Calculated properties

Dy12Ge5S28 (P1) was studied in r2SCAN+rVV10, where its volumetric mass density equals 5.62 g/cm3 and its formation energy with respect to competing phases equals -3 meV/atom. Measurements on Dy6Ge2.5S14 (alloy, hexagonal, Dy6Ge2.5S14 type, P63) find a density of 5.59 g/cm³ (X-ray density).
Within GGA-PBEsol, Ti4VGe3 (P-31m) is found to have a volumetric mass density of 6.30 g/cm3, a formation energy with respect to competing phases of -4 meV/atom and a Fermi-level density of states of 0.73 per eV per atom.
Within r2SCAN+rVV10, CdSiAsP (Cc) is found to have a volumetric mass density of 4.59 g/cm3, a formation energy with respect to competing phases of 3 meV/atom and an atomisation energy per atom of 3.42 eV atom⁻¹.
Ir4CrV3 (P4/mmm) was studied in r²SCAN, where its volumetric mass density equals 14.79 g/cm3, its formation energy with respect to competing phases equals 36 meV/atom, its atomisation energy per atom equals 6.23 eV atom⁻¹ and its Fermi-level density of states equals 0.77 per eV per atom.